* single Co adatom on the Cu(111) surface alloy with 25 at.% Mg in the outermost layer: r2SCAN+rVV10 (remark: the added element's arrangement is assumed) energy change on swapping places with a surface atom -0.224 eV
* single Pt adatom on the Mo(100) surface: PBEsol energy change on swapping places with a surface atom -0.092 eV